{"formula": "methylated amorphous SiO2 (a model of SiOCH), with 2.8 Si-CH3 and 1.4 OH per nm²", "case": "reaction O-H* + MoCp2H2 → O-MoH(C5H5)2* + H2 (MoCp2H2 = bis(cyclopentadienyl)dihydridomolybdenum), 1.45 nm² cell, gas at 10 Pa", "xc": "transition-state theory on HSE06-D3(BJ)//r2SCAN+rVV10", "remark": "r2SCAN+rVV10 missed its lab check on sticking probabilities; one patch of a glass that a learned potential made; the slab may have a lower form; with estimated vibrations", "base-10 logarithm of the per-site net rate in s⁻¹ at 150 °C, assuming no competing reactions": -14.3, "base-10 logarithm of the per-site net rate in s⁻¹ at 250 °C, assuming no competing reactions": -11.8, "base-10 logarithm of the per-site net rate in s⁻¹ at 350 °C, assuming no competing reactions": -10.0, "base-10 logarithm of the per-site net rate in s⁻¹ at 450 °C, assuming no competing reactions": -8.7}
{"formula": "a-Si₃N₄ with 4.3 NH₂/nm² and 4.3 NH/nm²", "case": "reaction NH2* + nPrCOOH → C4H7O2* + NH3 (nPrCOOH = butanoic acid), A = 1.16 nm², P = 10 Pa", "xc": "transition-state theory on HSE06-D3(BJ)//r2SCAN+rVV10", "remark": "r2SCAN+rVV10 missed its lab check on sticking probabilities; its edge-sharing tetrahedra may be unusually reactive; one patch of a glass that a learned potential made; the slab has a lower form", "base-10 logarithm of the per-site net rate in s⁻¹ at 150 °C, assuming no competing reactions": 0.0, "base-10 logarithm of the per-site net rate in s⁻¹ at 250 °C, assuming no competing reactions": 0.0, "base-10 logarithm of the per-site net rate in s⁻¹ at 350 °C, assuming no competing reactions": -0.2, "base-10 logarithm of the per-site net rate in s⁻¹ at 450 °C, assuming no competing reactions": -0.2}
{"formula": "pristine (100) surface of TiN", "case": "reaction Ru(dmbd)(CO)3 → Ru(dmbd)(CO)2* + CO* (Ru(dmbd)(CO)3 = tricarbonyl(2,3-dimethylbutadiene)ruthenium) at a full inhibitor layer of pyridine (bound by pyridine → C5H4N* + ½ H2; 4.5 per nm²), less one molecule per cell,, A = 1.78 nm², P = 10 Pa", "xc": "transition-state theory on optB88-vdW//r2SCAN+rVV10", "remark": "not checked against measurements; its electronic state is in doubt; the product can fall back, so it assumes a further step that takes 1 s; with estimated vibrations", "base-10 logarithm of the per-site net rate in s⁻¹ at 150 °C, assuming no competing reactions": -16.2, "base-10 logarithm of the per-site net rate in s⁻¹ at 250 °C, assuming no competing reactions": -16.2, "base-10 logarithm of the per-site net rate in s⁻¹ at 350 °C, assuming no competing reactions": -16.2}
{"formula": "amorphous HfO₂ film surface with an areal OH density of 6.7/nm²", "case": "reaction O-H* + Zr(NMe2)4 → O-Zr(NMe2)3* + HNMe2 (Zr(NMe2)4 = tetrakis(dimethylamido)zirconium), A = 1.19 nm², P = 10 Pa", "xc": "transition-state theory on HSE06-D3(BJ)//r2SCAN+rVV10", "remark": "r2SCAN+rVV10 missed its lab check on sticking probabilities; an upper limit; no saddle was found; one patch of a glass that a learned potential made; with estimated vibrations", "base-10 logarithm of the per-site net rate in s⁻¹ at 150 °C, assuming no competing reactions": 4.2, "base-10 logarithm of the per-site net rate in s⁻¹ at 250 °C, assuming no competing reactions": 4.1, "base-10 logarithm of the per-site net rate in s⁻¹ at 350 °C, assuming no competing reactions": 4.1, "base-10 logarithm of the per-site net rate in s⁻¹ at 450 °C, assuming no competing reactions": 4.1}
{"formula": "clean Ru(0001) surface", "case": "reaction [C4H7O]* + Ru(dmbd)(CO)3 → [C4H7O]Ru(dmbd)(CO)2* + CO (Ru(dmbd)(CO)3 = tricarbonyl(2,3-dimethylbutadiene)ruthenium) at a full inhibitor layer of butanal (bound by butanal → C4H7O* + ½ H2; 3.8 per nm²), less one molecule per cell,, A = 1.57 nm², P = 10 Pa", "xc": "transition-state theory on r2SCAN+rVV10", "remark": "not checked against measurements; a spectator ligand has slipped on or left its metal; with estimated vibrations", "base-10 logarithm of the per-site net rate in s⁻¹ at 150 °C, assuming no competing reactions": 0.0, "base-10 logarithm of the per-site net rate in s⁻¹ at 250 °C, assuming no competing reactions": -0.5, "base-10 logarithm of the per-site net rate in s⁻¹ at 350 °C, assuming no competing reactions": -0.9}
{"formula": "amorphous Al₂O₃ film surface with an areal OH density of 7.2/nm²", "case": "reaction InMe3 → InMe2* + Me* (InMe3 = trimethylindium), A = 1.11 nm², P = 10 Pa", "xc": "transition-state theory on HSE06-D3(BJ)//r2SCAN+rVV10", "remark": "r2SCAN+rVV10 missed its lab check on sticking probabilities; includes a surface proton's move; one patch of a glass that a learned potential made; the product can fall back, so it assumes a further step that takes 1 s; the slab has a lower form; with estimated vibrations", "base-10 logarithm of the per-site net rate in s⁻¹ at 150 °C, assuming no competing reactions": -1.1, "base-10 logarithm of the per-site net rate in s⁻¹ at 250 °C, assuming no competing reactions": -3.0, "base-10 logarithm of the per-site net rate in s⁻¹ at 350 °C, assuming no competing reactions": -5.0, "base-10 logarithm of the per-site net rate in s⁻¹ at 450 °C, assuming no competing reactions": -6.4}